Compound & Symmetry & System & Functional & Remark & Result \\
\hline
GaInB$_4$As$_6$ & Cm, no. 8 & - & r2SCAN meta-GGA & - & m$_h$* (harmonic average over directions) 0.211 m_e; isotropic shear modulus μ (Hill approximation) 79.78 GPa; E$_{VRH}$ 190.9 GPa; GaB$_2$As$_3$–InB$_2$As$_3$ mixing energy (Imm2 endmembers as reference) 10.69 meV atom⁻¹; Hill-averaged Poisson ratio 0.196; theoretical Vickers hardness (H$_v$, empirical model) 12.05 GPa \\
MnGe$_4$Se$_5$ & - & (100)-oriented slab, roughly 9 angstroms thick & PBEsol+DMFT & - & largest persistent d-electron local moment in the paramagnet 4.789 μB; maximum equal-time d-shell moment 4.812 μB \\
Sc$_2$Se$_3$ & - & lead-on-scandium substitution in a sheet, substitution level 1/14 & TASK & doubtful & electron affinity χ 6.19 eV \\
Al$_6$Cu$_2$AgNi & P3m1, no. 156 & manganese-on-nickel substitution, substitution level 1/4 & r2SCAN meta-GGA & - & unit cell dimension a 4.155 angstrom; c lattice constant 10.04 angstrom; ⟨d$_{NN}$⟩ (dopant site, 11-fold coordination) 2.581 angstrom; per-atom volume change ΔV/V$_0$ 0.330 % \\